Formula	Space group	Method	Unscreened Drude plasma energy [eV]	Minimum unscreened ħω_p over polarizations [eV]	Lowest volume plasmon energy Ep [eV]	Q_LSP (−ε′/ε″) at 633 nm	Solar absorptance αs (opaque) [%]	Visible light transmission (VLT) through a 10 nm film [%]
LaRh₄B	P6/mmm, #191	r²SCAN	3.94	3.37	9.79	0.09	37	16